Formula	Symmetry	System	Functional	Remark	Result
La4BiTe3	Pm-3m, cubic	-	DFT (r2SCAN)	-	E_f -1.7 eV per atom
BaZrN2	P4/nmm, tetragonal	-	hybrid DFT (HSE06)	-	E_f -1.4 eV per atom
V3Co2SiO	Fd-3m, cubic	-	DFT (r2SCAN)	-	net magnetization 0.6 μ_B/atom
NaThS2	R-3m, rhombohedral	-	r²SCAN+rVV10, from the optical spectrum	-	ω_p,intra 2.84 eV
NdCr(BO3)2	R-3, rhombohedral	-	DFT (r2SCAN)	4f moments left out	largest atom-resolved magnetic moment 2.45 μ_B; saturation magnetisation μ_0M_s 0.00 T; lowest energy among non-FM spin configurations, referenced to FM -1 meV per magnetic atom
Al3Ge	Pmma, orthorhombic	-	DFT (r2SCAN)	-	mass per unit volume 3.55 g/cc; formation energy ΔE_cp relative to the most competing phases 84 meV/atom; atomisation energy per atom 3.58 eV per atom; DOS at E_F 0.34 per eV per atom
AgAlP2S6	P-31c, trigonal	-	r²SCAN+rVV10	-	E_f -0.5 eV per atom
CeHf2O6	P-31m, trigonal	-	DFT (r2SCAN)	-	volume per atom 14 A^3/atom
Cs2I4O11	P21	-	hybrid DFT (HSE06)	-	calculated energy band gap 4.5 eV
Chevrel-phase MgMo3Se4	P-1, triclinic	-	hybrid DFT (HSE06)	-	calculated energy band gap 1.9 eV
calcium metavanadate (CaV2O6)	C2/c, monoclinic	-	r²SCAN+U	-	mass per unit volume 2.64 g/cc; formation energy ΔE_cp relative to the most competing phases 16 meV/atom
HgCdZn	C2/c, monoclinic	-	r²SCAN+rVV10	-	mass per unit volume 10.27 g/cc; formation energy ΔE_cp relative to the most competing phases 37 meV/atom; atomisation energy per atom 1.22 eV per atom; DOS at E_F 0.30 per eV per atom
Hf2TaRe3	P4_332, cubic	-	DFT (r2SCAN)	-	volume per atom 18 A^3/atom
NaCl-type zirconium monoarsenide	-	-	r²SCAN+rVV10	-	rigidity modulus 69 GPa; Young's modulus 176 GPa
MgGa5O8	P4_332, cubic	-	DFT (r2SCAN)	-	mass per unit volume 5.67 g/cc; formation energy ΔE_cp relative to the most competing phases 105 meV/atom; atomisation energy per atom 4.85 eV per atom; DOS at E_F 0.08 per eV per atom
Rb3TlRe4Se10	R3	temperature: 300	r²SCAN+rVV10	-	r2SCAN Boltzmann-transport lattice thermal conductivity κ_l along the best-conducting direction at 300 K 0.32 W m⁻¹ K⁻¹; mean κ_lat at 300 K with no phonon–isotope scattering (r2SCAN phonon BTE) 0.32 W m⁻¹ K⁻¹; τ_4ph⁻¹/τ_tot⁻¹ for heat-carrying modes (r2SCAN-BTE, T = 300 K) 13.0 %; phonon mean free path at 50% cumulative lattice thermal conductivity at 300 K (BTE, r2SCAN) 40.8 nm; lattice thermal conductivity along the a axis at 300 K from the Boltzmann transport equation with r2SCAN 0.32 W m⁻¹ K⁻¹; BTE-calculated b-direction phonon thermal conductivity κ_ph at 300 K in r2SCAN 0.32 W m⁻¹ K⁻¹
Zr2Ta2O9	Pm	-	hybrid DFT (HSE06)	-	calculated minimum direct band gap 4.63 eV; formation energy ΔE_cp relative to the most competing phases 14 meV/atom
CuCd	Pm-3m	-	r²SCAN+rVV10	-	Drude plasma frequency for E ∥ a 9.50 eV; ω_p (E ∥ b) 9.50 eV; ω_p,c 9.50 eV; plasma frequency maximized over polarization directions 9.50 eV
LaAlN2	I-42d, tetragonal	-	hybrid DFT (HSE06)	-	calculated energy band gap 3.2 eV
NaMg2Br5	Cmcm	-	hybrid DFT (HSE06)	-	calculated energy band gap 4.6 eV
Na2CuSbTe4	I-42m, tetragonal	-	r²SCAN+rVV10	-	mass per unit volume 4.45 g/cc; formation energy ΔE_cp relative to the most competing phases 179 meV/atom; atomisation energy per atom 2.73 eV per atom; DOS at E_F 0.10 per eV per atom
antimony(III) oxyfluoride (SbOF)	P4/nmm, tetragonal	-	r²SCAN+rVV10	-	net magnetization 0.0 μ_B/atom
TiNbO4	C2/c, monoclinic	-	r²SCAN+U	-	bulk elastic modulus 175 GPa
CdZn2O3	Imm2	-	DFT (r2SCAN)	-	E_f -1.5 eV per atom